| Crystal | Space group | Functional | Result |
|---|---|---|---|
| cubic PZO (1 0 0) | - | DFT (r2SCAN) | surface energy 0.67 J/m2 |
| Al$_6$Cu$_5$LiTe$_{12}$ | C2 | DFT (r2SCAN) | shear modulus 24 GPa; Young's modulus 62 GPa |